Simulation summary

AlZnRh2 (Fm-3m) | vdW-DF-cx | calculated band-gap energy 0.0 eV
TaGeSi (Fdd2) | PBEsol | heat of formation -0.4 eV/atom
ordered Ba2AgAs0.5P0.5 (P2/m) | PET-MAD-S 1.6 (machine-learned potential) | bulk modulus B_0 22 GPa
Bi2BaO4 (C2/m), under 1.5 GPa | HSE06+D3(BJ) | lowest Γ-point phonon frequency excluding acoustic modes (imaginary reported as negative) 44.89 cm^-1